| formula | space group | case | functional | energy relative to the P-43m order [meV/atom] |
|---|---|---|---|---|
| orthorhombic ordered Zn₀.₇₅Hg₀.₂₅Te | Amm2 | Imm2 ordering | Stillinger-Weber (force field) | 1.972 |